[r2SCAN meta-GGA] BaIrF6 (R-3m): formation enthalpy = -2.69 eV per atom
[DFT (PBEsol)] RbK2Cu3Bi2 (R-3m, no. 166): formation enthalpy = -0.07 eV per atom
[optPBE-vdW] Lu2ScNbO7 (Cmcm, no. 63) (remark: doubtful: it includes the strain energy of another functional's geometry): formation enthalpy = -3.44 eV per atom
[DFT (PBEsol)] Sc5Pt4In (P4/mmm, no. 123): formation enthalpy = -1.06 eV per atom
[DFT (PBEsol)] CsTlCd2Sb2 (P-3m1): formation enthalpy = -0.20 eV per atom
[HSE06 hybrid DFT] As2S2Se (Pnnm, no. 58) (remark: doubtful: it includes the strain energy of another functional's geometry): formation enthalpy = 0.06 eV per atom
[PET-OMat-S (machine-learned potential)] LaNi4In (Cmmm, no. 65): formation enthalpy = -0.31 eV per atom
[SevenNet-l3i5 (machine-learned potential)] Ba3SrZn3Br14 (P31m): formation enthalpy = -1.69 eV per atom
[DFT (PBEsol)] TaV3Cu2 (P-1): formation enthalpy = 0.06 eV per atom
[rev-vdW-DF2] SnPtSe4 (C2/m, no. 12): formation enthalpy = -0.38 eV per atom
[r2SCAN meta-GGA] Cd2Hg2ZnTe5 (I-4m2): formation enthalpy = -0.40 eV per atom
[RPA@r2SCAN] AgAlSiO4 (I-4, no. 82) (remark: doubtful: it includes the strain energy of another functional's geometry): formation enthalpy = -2.54 eV per atom
[PET-MAD-S 1.6 (machine-learned potential)] In5GaAl2N4As4 (Pm, no. 6): formation enthalpy = -0.26 eV per atom
[RPA@PBEsol] Co3In2 (P-3m1, no. 164) (remark: doubtful: it includes the strain energy of another functional's geometry): formation enthalpy = 0.17 eV per atom
[BEEF-vdW] NbTiCo10 (R-3, no. 148) (remark: doubtful): formation enthalpy = -0.03 eV per atom
[SevenNet-0 (machine-learned potential)] TaRu8 (I4/mmm, no. 139): formation enthalpy = -0.06 eV per atom
[r2SCAN+SOC] Li3CuI4 (Amm2, no. 38) (remark: doubtful: it includes the strain energy of another functional's geometry): formation enthalpy = -1.18 eV per atom
[r2SCAN meta-GGA] SrMgCu2As2 (P-3m1, no. 164): formation enthalpy = -0.69 eV per atom
[HSE06 hybrid DFT] Ba2SrCaS4 (Imma, no. 74): formation enthalpy = -2.26 eV per atom
[r2SCAN+rVV10] Al2Sn2TeSe (P2/m): formation enthalpy = -0.32 eV per atom
[r2SCAN meta-GGA] PbSi5C3Ge3 (P3m1, no. 156): formation enthalpy = 0.26 eV per atom
[vdW-DF-cx] Nb2CS2 (R-3m) (remark: doubtful: it includes the strain energy of another functional's geometry): formation enthalpy = -1.17 eV per atom
[DFT (PBEsol)] Pb4SeS3 (Cmmm): formation enthalpy = -0.54 eV per atom
[HSE06 hybrid DFT] CdZnPbSe4 (I-4, no. 82): formation enthalpy = -0.49 eV per atom
[PET-OMat-S (machine-learned potential)] Hf6NiPt (Pm-3, no. 200): formation enthalpy = -0.27 eV per atom
[rMS-RPBEl] CuAgIn2S3Te (Cm, no. 8) (remark: doubtful: it includes the strain energy of another functional's geometry): formation enthalpy = -0.30 eV per atom
[HSE06 hybrid DFT] ScBiS3 (R3c, no. 161): formation enthalpy = -1.20 eV per atom
[DFT-LDA] Pb3Te4 (C2/m, no. 12) (remark: doubtful: it includes the strain energy of another functional's geometry): formation enthalpy = -0.23 eV per atom
[SevenNet-0 (machine-learned potential)] Sn3Zn3Se5Te (P3m1, no. 156): formation enthalpy = -0.46 eV per atom
[DFT (PBEsol)] CaSO3 (P21/c, no. 14): formation enthalpy = -2.27 eV per atom; vs experiment: CaSO3 (phase not stated): formation enthalpy -2.4033 eV/atom (298 K)
[DFT (PBEsol)] Cd7BeS7Se (R3m, no. 160): formation enthalpy = -0.62 eV per atom
[PET-MAD-S 1.6 (machine-learned potential)] TiWRu3Al3 (Pmm2, no. 25): formation enthalpy = -0.31 eV per atom